First-principles data

* Rb2AgAuH6 (I4/mmm): an independent-particle absorption spectrum (r2SCAN, shifted to HSE06's gap) (remark: by direct transitions alone, 0.08 eV above the indirect gap) threshold energy hν for an absorption coefficient of 1 per micron 2.92 eV
* strontium zinc zirconium nitride (SrZn₃ZrN₄) (P4₂/m): r2SCAN with independent particles and HSE06's gap, where absorption reaches 1 per μm (remark: by direct transitions alone, 0.18 eV above the indirect gap) threshold energy hν for an absorption coefficient of 1 per micron 2.96 eV
* 2H-copper aluminum dioxide: r2SCAN+rVV10 with independent particles and HSE06's gap, where absorption reaches 1 per μm (remark: by direct transitions alone, 0.40 eV above the indirect gap) threshold energy hν for an absorption coefficient of 1 per micron 3.92 eV
* Br₂ClF (P2₁/m): r2SCAN+rVV10 with independent particles and HSE06's gap, where absorption reaches 1 per μm (remark: 0.30 eV above the gap) threshold energy hν for an absorption coefficient of 1 per micron 3.46 eV
* Sr2PbO4-type dicadmium stannate: r2SCAN+rVV10 with independent particles and HSE06's gap, where absorption reaches 1 per μm (remark: 0.76 eV above the gap) threshold energy hν for an absorption coefficient of 1 per micron 2.86 eV
* Cd3Ga4MoO12 (Ia-3): r2SCAN with independent particles and HSE06's gap, where absorption reaches 1 per μm (remark: by direct transitions alone, 0.08 eV above the indirect gap) threshold energy hν for an absorption coefficient of 1 per micron 2.98 eV
* indium zirconium bromide (In₂ZrBr₆) (R3̄): r2SCAN+rVV10 with independent particles and HSE06's gap, where absorption reaches 1 per μm (remark: by direct transitions alone, 0.18 eV above the indirect gap) threshold energy hν for an absorption coefficient of 1 per micron 3.02 eV
* Li₇SbS₆ (R3): r2SCAN with independent particles and HSE06's gap, where absorption reaches 1 per μm (remark: 0.63 eV above the gap) threshold energy hν for an absorption coefficient of 1 per micron 2.44 eV
* W4P4Se5S6 (P3): r2SCAN+rVV10 with independent particles and HSE06's gap, where absorption reaches 1 per μm (remark: by direct transitions alone, 0.20 eV above the indirect gap) threshold energy hν for an absorption coefficient of 1 per micron 2.21 eV
* MgTeCl₆ (R3), gap: G0W0, wavelength: 226, thickness: 500: r2SCAN+rVV10 with independent particles and G0W0's gap, where absorption reaches 1 per μm (remark: by direct transitions alone, 0.06 eV above the indirect gap) threshold energy hν for an absorption coefficient of 1 per micron 5.02 eV
* potassium silver arsenide (KAg₂As) (P4/nmm), gap: own, wavelength: 589, thickness: 500: r2SCAN with independent particles and r2SCAN's gap, where absorption reaches 1 per μm (remark: by direct transitions alone, 0.07 eV above the indirect gap) threshold energy hν for an absorption coefficient of 1 per micron 1.15 eV
* cesium zinc arsenide (CsZnAs) (P6₃/mmc): r2SCAN+rVV10 with independent particles and HSE06's gap, where absorption reaches 1 per μm threshold energy hν for an absorption coefficient of 1 per micron 1.17 eV
* SnGeSe₂ (Cm): an independent-particle absorption spectrum (r2SCAN, shifted to HSE06's gap) threshold energy hν for an absorption coefficient of 1 per micron 0.37 eV, IPA optical dielectric constant 30.79, spread of the absorption onset energy E_onset between polarisations 0.03 eV, calculated absorption onset relative to the band gap 0.04 eV
* barium calcium molybdenum oxide (Ba₃CaMoO₇) (P2₁/m): r2SCAN with independent particles and HSE06's gap, where absorption reaches 1 per μm threshold energy hν for an absorption coefficient of 1 per micron 3.40 eV
* sodium orthotantalate (C2/m), gap: HSE06, wavelength: 589, thickness: 500: r2SCAN with independent particles and HSE06's gap, where absorption reaches 1 per μm (remark: by direct transitions alone, 0.08 eV above the indirect gap) threshold energy hν for an absorption coefficient of 1 per micron 5.62 eV
* calcium magnesium gallium phosphide (CaMgGaP₂) (R3̄m): r2SCAN+rVV10 with independent particles and r2SCAN+rVV10's gap, where absorption reaches 1 per μm threshold energy hν for an absorption coefficient of 1 per micron 1.41 eV